Calculated properties

Compound  Theory  Remark  Result
silicon adatom on free-standing single-layer phosphorene  HSE06  a charge is only barely stable  q at EF = E_VBM + Eg/2 0.00 e; most positive stable charge state 1 e; q_min (stable charge states) 0.00 e
freestanding 1T-HfSe2 monolayer with one In adatom  r2SCAN+rVV10  -  q at EF = E_VBM + Eg/2 1 e
freestanding 1T-PtS2 monolayer with one In adatom  HSE06  -  q at EF = E_VBM + Eg/2 1 e; most positive stable charge state 1 e; q_min (stable charge states) 0.00 e
Te on S's site beside a vacancy of S across the layer in free-standing monolayer 2H-WS2  rev-vdW-DF2  -  q at EF = E_VBM + Eg/2 0.00 e
Hf on Pt's site in free-standing monolayer 1T-PtSe2  r2SCAN+rVV10  -  q at EF = E_VBM + Eg/2 0.00 e
Sn adatom on free-standing monolayer InSe  rev-vdW-DF2  a further charge may be stable  q at EF = E_VBM + Eg/2 1 e
Sb on Hf's site in free-standing monolayer 1T-HfS2  rev-vdW-DF2  -  q at EF = E_VBM + Eg/2 -1 e
free-standing hexagonal BN monolayer with one B atom replaced by Fe  r2SCAN+rVV10  -  q at EF = E_VBM + Eg/2 0.00 e
In adatom on free-standing monolayer GaS  rev-vdW-DF2  -  q at EF = E_VBM + Eg/2 1 e
2% biaxially compression-strained free-standing 2H-MoS2 monolayer carrying a single Cl adatom  r2SCAN+rVV10  -  q at EF = E_VBM + Eg/2 0.00 e
CH on Se's site in free-standing monolayer PdSe2 (pentagonal)  r2SCAN+rVV10  -  q at EF = E_VBM + Eg/2 -1 e
W_int inside the layer in free-standing WSi2N4 monolayer  r2SCAN+rVV10  -  q at EF = E_VBM + Eg/2 0.00 e